First-principles data

r2SCAN on HSE06 geometries gives C on O's site next to Ta on Hf's site in monoclinic HfO2 [P21/c] (charge +2, spin 1/2, on the O site with 3 Hf at a mean 2.08 Å, about C1 symmetry, nucleus: Hf with 6 O at 2.06 to 2.24 Å and 1 C at 2.28 Å, 2.28 Å from the atom with the most spin) (remark: hardly checked against measurements for such a metal; the isotropic part lacks core polarization) an isotropic ¹⁷⁷Hf hyperfine coupling a of -18.5 MHz and an axial ¹⁷⁷Hf hyperfine coupling b (A∥ = a + 2b) of 0.83 MHz.